Compound  Symmetry  Case  Theory  Result
Mo3Co3Ag2  Pmm2  -  AM05  total magnetic moment per atom 0.38 μB per atom
C4O2Se4  P21/c  on the lattice of C4O2S4  B3LYP  theoretical band gap Eg 3.76 eV
Ag2ScAsSe4  Imma, no. 74  -  r2SCAN  D_calc 6.235 g/cm³; ⟨dNN⟩ 2.753 angstrom; a 7.868 angstrom; b lattice parameter 7.883 angstrom; lattice constant c 11.19 angstrom; average nearest-neighbor distance at the 6-coordinate Sc site 2.730 angstrom
LaRu12B6  R-3m, no. 166  -  PBEsol  average volume per atom 12.3 Å^3/atom